First-principles data

Within ωB97X-D3(BJ), gaseous SnMeCl (name: chloro(methyl)tin) is found to have a zero-point energy of 0.981 eV, a lowest harmonic wavenumber of 57 cm-1 and a highest harmonic wavenumber of 3153 cm-1.

gaseous Se(iPr) (name: isopropylselenium) was studied in ωB97X-D3(BJ), where its zero-point energy equals 2.557 eV.

Within ωB97X-D3(BJ), gaseous Ga(OH)3 (name: trihydroxogallium) is found to have a zero-point energy of 1.118 eV, a lowest harmonic wavenumber of 174 cm-1 and a highest harmonic wavenumber of 3906 cm-1.

gaseous CH2tBu⁻ (singlet, anion of: neopentyl radical) was studied in ωB97X-D3(BJ), where its zero-point energy equals 3.911 eV.

gaseous WO2(OiPr)2 (name: diisopropoxodioxotungsten) was studied in ωB97X-D3(BJ), where its zero-point energy equals 5.574 eV.

gaseous AlBrI⁺ (singlet, cation of: bromoiodoaluminium) was studied in ωB97X-D3(BJ), where its zero-point energy equals 0.068 eV.

gaseous SiCl2(OSiMe3) (name: dichloro(trimethylsiloxo)silicon) was studied in ωB97X-D3(BJ), where its zero-point energy equals 3.278 eV.

gaseous Sn(O2CH) (name: (formato)tin) was studied in ωB97X-D3(BJ), where its zero-point energy equals 0.634 eV, its lowest harmonic wavenumber equals 250 cm-1 and its highest harmonic wavenumber equals 3094 cm-1.

Within ωB97X-D3(BJ), gaseous Mo(MeCp)(NO)⁺ (doublet, cation of: (methylcyclopentadienyl)(nitrosyl)molybdenum) is found to have a zero-point energy of 3.307 eV.

Within ωB97X-D3(BJ), gaseous SbCl2(OEt)⁻ (doublet, anion of: dichloro(ethoxo)antimony) is found to have a zero-point energy of 1.950 eV.

Within ωB97X-D3(BJ), gaseous In(NHMe)3 (name: tris(methylamido)indium) is found to have a zero-point energy of 4.369 eV.

gaseous GeCl2(PH3) (name: dichloro(phosphine)germanium) was studied in ωB97X-D3(BJ), where its zero-point energy equals 0.812 eV, its lowest harmonic wavenumber equals 56 cm-1 and its highest harmonic wavenumber equals 2557 cm-1.

gaseous Mo(O)HCl (name: chlorohydridooxomolybdenum) was studied in ωB97X-D3(BJ), where its zero-point energy equals 0.275 eV.

Within ωB97X-D3(BJ), gaseous c-C6H12 (name: cyclohexane) is found to have a zero-point energy of 4.676 eV.

gaseous SnH3(tBu)⁻ (doublet, anion of: (tert-butyl)trihydridotin) was studied in ωB97X-D3(BJ) (remark: the ion is at best metastable), where its zero-point energy equals 3.726 eV.

Within ωB97X-D3(BJ), gaseous GeHBr3⁺ (doublet, cation of: tribromogermane) is found to have a zero-point energy of 0.298 eV, a lowest harmonic wavenumber of 82 cm-1 and a highest harmonic wavenumber of 2281 cm-1.

gaseous InCl2(OPh)⁻ (doublet, anion of: dichloro(phenoxo)indium) was studied in ωB97X-D3(BJ), where its zero-point energy equals 2.616 eV.

Within ωB97X-D3(BJ), gaseous SiCpH⁺ (doublet, cation of: (cyclopentadienyl)hydridosilicon) is found to have a zero-point energy of 2.501 eV.

gaseous PEt3⁺ (doublet, cation of: triethylphosphine) was studied in ωB97X-D3(BJ), where its zero-point energy equals 5.462 eV.

gaseous BMeEt (name: ethyl(methyl)boron) was studied in ωB97X-D3(BJ), where its zero-point energy equals 2.809 eV.

gaseous AsO(OH)⁻ (doublet, anion of: hydroxooxoarsenic) was studied in ωB97X-D3(BJ), where its zero-point energy equals 0.422 eV.

Within ωB97X-D3(BJ), gaseous AlMe2(NHMe) (name: dimethyl(methylamido)aluminium) is found to have a zero-point energy of 3.429 eV.

gaseous ZrCl3(OSiH3)⁻ (doublet, anion of: trichloro(siloxo)zirconium) was studied in ωB97X-D3(BJ), where its zero-point energy equals 0.869 eV.

Within ωB97X-D3(BJ), gaseous MoMe(CO)⁻ (quintet, anion of: carbonyl(methyl)molybdenum) (remark: a ground state's spin is unsure) is found to have a zero-point energy of 1.077 eV, a lowest harmonic wavenumber of 35 cm-1 and a highest harmonic wavenumber of 3016 cm-1.

gaseous IrCl(PF3)2⁻ (doublet, anion of: chlorobis(trifluorophosphine)iridium) was studied in ωB97X-D3(BJ), where its zero-point energy equals 0.590 eV.

Within ωB97X-D3(BJ), gaseous Mo(CO)6⁻ (doublet, anion of: hexacarbonylmolybdenum) is found to have a zero-point energy of 1.266 eV.

Within ωB97X-D3(BJ), gaseous CF3CH2 (name: 2,2,2-trifluoroethyl radical) is found to have a zero-point energy of 1.028 eV, a lowest harmonic wavenumber of 105 cm-1 and a highest harmonic wavenumber of 3330 cm-1.

Within ωB97X-D3(BJ), gaseous Mo(iPrCp)⁻ (septet, anion of: (isopropylcyclopentadienyl)molybdenum) is found to have a zero-point energy of 4.538 eV.

Within ωB97X-D3(BJ), gaseous Mo(N2) (name: (dinitrogen)molybdenum) is found to have a zero-point energy of 0.159 eV.

gaseous AlF3(C2H4)⁻ (doublet, rearranged, anion of: (ethylene)trifluoroaluminium) was studied in ωB97X-D3(BJ), where its zero-point energy equals 1.568 eV.

Within ωB97X-D3(BJ), gaseous SbH2(SiH3) (name: dihydrido(silyl)antimony) is found to have a zero-point energy of 1.054 eV, a lowest harmonic wavenumber of 133 cm-1 and a highest harmonic wavenumber of 2257 cm-1.

Within ωB97X-D3(BJ), gaseous MoF5Cl⁺ (doublet, cation of: chloropentafluoromolybdenum) is found to have a zero-point energy of 0.379 eV, a lowest harmonic wavenumber of 113 cm-1 and a highest harmonic wavenumber of 846 cm-1.